First-principles data

In experiments on unstrained MnNi3 (Pm-3m), the ordered moment is 3.2 μB (for Mn, ordered alloy). When L12 MnNi<sub>3</sub> (Pm-3m, No. 221) (keeping the Ni<sub>3</sub>Pd lattice) is calculated with LDA+SOC, the density of states within about 0.2 eV of the Fermi level is 1.333 states/eV per atom, the largest spin moment on one atom is 3.070 μB and the largest orbital moment on one atom, in size is 0.022 μB. When hexagonal close-packed titanium (+1.5% [11-20]/[1-100] shear strain) is calculated with HSE06, the density of states within about 0.2 eV of the Fermi level is 0.569 states/eV per atom, the mean Fermi velocity is 4.180 10⁵ m/s, the energy relative to the unstrained cell is 0.610 meV/atom and the shear stress is 0.766 GPa. We ran PBEsol on tetragonal barium rhodium antimonide (BaRh<sub>2</sub>Sb<sub>2</sub>) (I4/mmm, No. 139) and found that its density of states within about 0.2 eV of the Fermi level is 0.732 states/eV per atom, its shear modulus (Hill average) is 27.67 GPa, its Young's modulus (Hill average) is 73.08 GPa, its elastic constant C11 is 111.7 GPa, its elastic constant C12 is 47.74 GPa and its elastic constant C13 is 58.87 GPa. We ran HISS on MgZrCuZn (F-43m) and found that its density of states within about 0.2 eV of the Fermi level is 0.334 states/eV per atom, its mean Fermi velocity is 7.346 10⁵ m/s, its shear modulus (Hill average) is 56.91 GPa, its Young's modulus (Hill average) is 142.6 GPa, its elastic constant C11 is 146.1 GPa and its elastic constant C12 is 71.50 GPa. When trigonal titanium niobium ruthenium nitride (TiNb<sub>2</sub>RuN<sub>4</sub>) (P-3m1, No. 164) (keeping the TiMo<sub>2</sub>RuN<sub>4</sub> lattice) is calculated with r2SCAN, the density of states within about 0.2 eV of the Fermi level is 0.558 states/eV per atom. We ran PBEsol on tetragonal intermetallic LaCoGa<sub>5</sub> (P4/mmm, No. 123) and found that its density of states within about 0.2 eV of the Fermi level is 0.334 states/eV per atom, its shear modulus (Hill average) is 56.31 GPa, its Young's modulus (Hill average) is 139.5 GPa, its elastic constant C11 is 171.5 GPa, its elastic constant C12 is 43.53 GPa and its elastic constant C13 is 49.92 GPa. When rhombohedral Sn<sub>2</sub>Si<sub>7</sub>C (R3m, No. 160) (under biaxial strain of -0.75% in the (0001) plane) is calculated with r²SCAN+SOC, the density of states within about 0.2 eV of the Fermi level is 0.102 states/eV per atom. We ran BEEF-vdW on Ti6ZnGa (Pm-3) and found that its density of states within about 0.2 eV of the Fermi level is 0.871 states/eV per atom. We ran PBEsol+SOC on cubic intermetallic W<sub>2</sub>Rh (Fd-3m, No. 227) (keeping the Cr<sub>2</sub>Rh lattice) and found that its density of states within about 0.2 eV of the Fermi level is 0.514 states/eV per atom. We ran r2SCAN on Mo3B2 (P4/mbm) and found that its density of states within about 0.2 eV of the Fermi level is 0.465 states/eV per atom. When CrB-type YGe (Cmcm, No. 63) (-1.2% uniaxial strain parallel to [100]) is calculated with optB88-vdW, the density of states within about 0.2 eV of the Fermi level is 0.547 states/eV per atom, the mean Fermi velocity is 4.313 10⁵ m/s, the energy relative to the unstrained cell is 0.998 meV/atom and the uniaxial stress, positive in tension is -1.209 GPa. We ran PBEsol+SOC on monoclinic SrCaSb<sub>2</sub>As<sub>2</sub> (Pm, No. 6) (keeping the BaSrSb<sub>2</sub>As<sub>2</sub> lattice) (remark: doubtful) and found that its density of states within about 0.2 eV of the Fermi level is 0.275 states/eV per atom. When hexagonal strontium zinc silicide (SrZnSi) (P6<sub>3</sub>/mmc, No. 194) (keeping the BaZnSi lattice) is calculated with r²SCAN+D4, the density of states within about 0.2 eV of the Fermi level is 0.261 states/eV per atom. We ran r²SCAN+rVV10 on tetragonal intermetallic YPd<sub>6</sub>Zn (P4/mmm, No. 123) and found that its density of states within about 0.2 eV of the Fermi level is 0.894 states/eV per atom. We ran vdW-DF3-opt1 on tetragonal yttrium ruthenium gallium boride (YRu<sub>2</sub>Ga<sub>2</sub>B) (P4/mmm, No. 123) and found that its density of states within about 0.2 eV of the Fermi level is 0.334 states/eV per atom. We ran LDA on cubic intermetallic Co<sub>2</sub>GaAl (Fm-3m, No. 225) and found that its density of states within about 0.2 eV of the Fermi level is 0.571 states/eV per atom and its mean Fermi velocity is 2.905 10⁵ m/s. When cubic intermetallic Mg<sub>2</sub>PdAg (Fm-3m, No. 225) is calculated with BLYP, the density of states within about 0.2 eV of the Fermi level is 0.338 states/eV per atom and the mean Fermi velocity is 11.08 10⁵ m/s. We ran optB88-vdW on L12 titanium trialuminide (Pm-3m, No. 221) and found that its density of states within about 0.2 eV of the Fermi level is 0.597 states/eV per atom and its mean Fermi velocity is 5.064 10⁵ m/s. We ran HSE06 on orthorhombic barium calcium iridium germanide (BaCaIr<sub>2</sub>Ge<sub>6</sub>) (Amm2, No. 38) (at 6 GPa) and found that its density of states within about 0.2 eV of the Fermi level is 0.298 states/eV per atom. We ran MS-B86bl on tetragonal intermetallic MoAl<sub>2</sub>Cu (P4/mmm, No. 123) and found that its density of states within about 0.2 eV of the Fermi level is 0.530 states/eV per atom. When orthorhombic intermetallic Ta<sub>4</sub>CuIrAl<sub>4</sub> (Amm2, No. 38) is calculated with LDA, the density of states within about 0.2 eV of the Fermi level is 0.510 states/eV per atom. When rhombohedral zirconium palladium nitride (Zr<sub>2</sub>PdN) (R3m, No. 160) is calculated with PBEsol, the density of states within about 0.2 eV of the Fermi level is 0.650 states/eV per atom, the mean Fermi velocity is 2.978 10⁵ m/s, the shear modulus (Hill average) is 62.29 GPa, the Young's modulus (Hill average) is 167.2 GPa, the elastic constant C11 is 255.6 GPa and the elastic constant C12 is 138.0 GPa. We ran HSE06 on orthorhombic TiTaCN (Imm2, No. 44) and found that its density of states within about 0.2 eV of the Fermi level is 0.304 states/eV per atom and its mean Fermi velocity is 2.777 10⁵ m/s. We ran LDA on cubic calcium magnesium nitride (Ca<sub>6</sub>Mg<sub>2</sub>N) (Fm-3m, No. 225) and found that its density of states within about 0.2 eV of the Fermi level is 0.889 states/eV per atom, its shear modulus (Hill average) is 14.34 GPa, its Young's modulus (Hill average) is 37.27 GPa, its elastic constant C11 is 40.26 GPa, its elastic constant C12 is 26.44 GPa and its elastic constant C44 is 23.27 GPa. We ran WC on tetragonal intermetallic YHfZn<sub>4</sub> (P4/mmm, No. 123) and found that its density of states within about 0.2 eV of the Fermi level is 0.594 states/eV per atom. We ran LDA on SnPtSSe3 (P3m1) and found that its density of states within about 0.2 eV of the Fermi level is 0.132 states/eV per atom. When hexagonal Mo<sub>3</sub>V<sub>3</sub>Ge<sub>2</sub>Si (P-62m, No. 189) (keeping the Ti<sub>3</sub>Mo<sub>3</sub>Ge<sub>2</sub>Si lattice) is calculated with r²SCAN+SOC, the density of states within about 0.2 eV of the Fermi level is 0.508 states/eV per atom. When cubic barium osmium oxide (BaOsO<sub>3</sub>) (Pm-3m, No. 221) (at 16 GPa) is calculated with BEEF-vdW, the density of states within about 0.2 eV of the Fermi level is 0.813 states/eV per atom. We ran r2SCAN on trigonal MoW<sub>2</sub>GeC<sub>4</sub> (P3m1, No. 156) (under biaxial strain of -1% in the (11-20) plane) and found that its density of states within about 0.2 eV of the Fermi level is 0.491 states/eV per atom, its energy relative to the unstrained cell is 2.698 meV/atom and its mean in-plane stress, positive in tension is -3.602 GPa. We ran HSE06 on BaY (Pmmn) and found that its density of states within about 0.2 eV of the Fermi level is 1.206 states/eV per atom and its mean Fermi velocity is 2.623 10⁵ m/s. When BaRhAl2 (R-3m) is calculated with MS2, the density of states within about 0.2 eV of the Fermi level is 0.735 states/eV per atom and the mean Fermi velocity is 4.930 10⁵ m/s. We ran AM05 on Sc3NiCu2 (P4/mmm) and found that its density of states within about 0.2 eV of the Fermi level is 0.741 states/eV per atom.